Calculated properties

tetragonal HfV₃P₂ in I4mm was studied in HISS, where its calculated band gap equals 0.00 eV.
CsBiSeTe in R3m was studied in PBEsol, where its calculated band gap equals 1.09 eV.
Sn2BO3Br in P321 was studied in DSH, where its calculated band gap equals 3.97 eV.
Within HSE06, tetragonal CaCu₂SiS₄ in I-42m ([100] axis strained by +1.6%, remaining dimensions unchanged) is found to have a calculated band gap of 3.03 eV.
tetragonal Ti₂WNbC₄ in P4mm was studied in OFR2, where its calculated band gap equals 0.00 eV.
monoclinic PS in C2/c (at a pressure of 4 GPa) was studied in vdW-DF-C09, where its calculated band gap equals 0.88 eV.
Within mBEEF, monoclinic NiAl₅ in C2/m is found to have a calculated band gap of 0.00 eV.
Within HISS, tetragonal MgCdSi₂P₄ in I-4 ((001) in-plane biaxial strain of +2.4%, no out-of-plane cell relaxation) is found to have a calculated band gap of 2.34 eV.
Experimentally, unstrained CuGaS2 (I-42d) has a band gap of 2.5 eV (77 K, direct, A transition, E parallel c, wavelength derivative reflectivity). Within HSE06, chalcopyrite CuGaS₂ (under uniaxial strain of -2% in the [110] direction) is found to have a calculated band gap of 2.18 eV.
TiSn3O8 in C222 was studied in HSE06, where its calculated band gap equals 4.40 eV.
Ga5As4Sb in R3m (at 1.5 GPa) was studied in HSE06, where its calculated band gap equals 0.53 eV.
Ge5Si in P21 was studied in HSE12s+SOC, where its calculated band gap equals 1.04 eV.